Simulation summary

Compound, Symmetry, Functional, Result
La4CoRu3Si4, #115, DFT (r2SCAN), unscreened intraband plasma energy 2.56 eV; minimum unscreened ħω_p over polarizations 2.42 eV; position of the lowest plasmon resonance 8.63 eV; solar energy absorption of an opaque layer 51 %; VLT (10 nm film) 26 %; hyperbolic bandwidth 0.00 eV
Sr2Pt2Zn3, #12, DFT (r2SCAN), unscreened intraband plasma energy 4.17 eV; minimum unscreened ħω_p over polarizations 3.19 eV; position of the lowest plasmon resonance 11.08 eV; localised surface plasmon Q factor (−ε1/ε2) for 633 nm light 0.81; solar energy absorption of an opaque layer 38 %; VLT (10 nm film) 43 %
Li3CdSi, #63, DFT (r2SCAN), unscreened intraband plasma energy 4.12 eV; minimum unscreened ħω_p over polarizations 3.43 eV; position of the lowest plasmon resonance 11.32 eV; solar energy absorption of an opaque layer 55 %; VLT (10 nm film) 39 %; hyperbolic bandwidth 0.00 eV
BaPt2Al, #59, DFT (r2SCAN), unscreened intraband plasma energy 4.32 eV; minimum unscreened ħω_p over polarizations 1.61 eV; position of the lowest plasmon resonance 10.93 eV; localised surface plasmon Q factor (−ε1/ε2) for 633 nm light 0.28; solar energy absorption of an opaque layer 46 %; VLT (10 nm film) 34 %